[DFT (r2SCAN)] Sn2GeO6 (No. 136): shear modulus = 111 GPa, Young's modulus = 285 GPa
[DFT (r2SCAN)] SrPd2As2 (I4/mmm): shear modulus = 38 GPa, Young's modulus = 99 GPa